Simulation summary

r2SCAN meta-GGA gives a neutral carbon vacancy defect (Vac_C) in LaCoC [No. 131] (supercell size: 24 atoms) (remark: doubtful) a density of states within about 0.4 eV of the Fermi energy of 0.531 states/eV per atom.